First-principles data

[r2SCAN] Ba3InCoO6 [R-3c]: maximum spin magnetic moment on a single atom = 0.000 μ_B
[r2SCAN] Rb2NaV3F12 [R-3m]: maximum spin magnetic moment on a single atom = 1.890 μ_B
[PBEsol] Ba2TiVS6 [P-3m1, No. 164], -2% biaxial strain in the (0001) plane: maximum spin magnetic moment on a single atom = 0.357 μ_B
[r2SCAN] NaFeO2 [C2/m, No. 12], -1% uniaxial strain along [001]: maximum spin magnetic moment on a single atom = 4.068 μ_B; vs measured: unstrained NaFeO2 (β, Pna21): ordered moment 4.2 μB (for Fe, 290 K)